First-principles data

Mg₆TiO₈ (space group Fm3̄m) was studied in r²SCAN, where its largest ω_LO among the polar modes equals 736 cm^-1.

Within r²SCAN+U and HSE06, KCoO₂ (space group P4/nmm) is found to have a largest ω_LO among the polar modes of 792 cm^-1.

Within r²SCAN and r²SCAN+rVV10, L-SbOF is found to have a largest ω_LO among the polar modes of 664 cm^-1.

BiTe₂ (space group C2/m) was studied in r²SCAN and r²SCAN+rVV10, where its largest ω_LO among the polar modes equals 149 cm^-1.

K₂PuCl₆ (space group P1̄) was studied in r²SCAN+rVV10 and HSE06, where its largest ω_LO among the polar modes equals 307 cm^-1.

AuBrF₆ (space group P2₁) was studied in r²SCAN and r²SCAN+rVV10, where its largest ω_LO among the polar modes equals 659 cm^-1.

Within r²SCAN and r²SCAN+rVV10, Mg₂In₂Te₅ (space group P3̄m1) is found to have a largest ω_LO among the polar modes of 235 cm^-1.

BaTm₂S₄ (space group Pnma) was studied in r²SCAN and r²SCAN+rVV10, where its largest ω_LO among the polar modes equals 337 cm^-1.

Within r²SCAN and r²SCAN+rVV10, C₃H₅NO₂SZn (space group P2₁2₁2₁) is found to have a largest ω_LO among the polar modes of 3539 cm^-1.

CuRhGeS₄ (space group Imma) was studied in r²SCAN, where its largest ω_LO among the polar modes equals 398 cm^-1.

BaFeCr₂O₈ (space group C2/m) was studied in r²SCAN+U and HSE06, where its largest ω_LO among the polar modes equals 978 cm^-1.

Within r²SCAN+U and HSE06, CaLaMnNbO6 (space group Pc) is found to have a largest ω_LO among the polar modes of 727 cm^-1.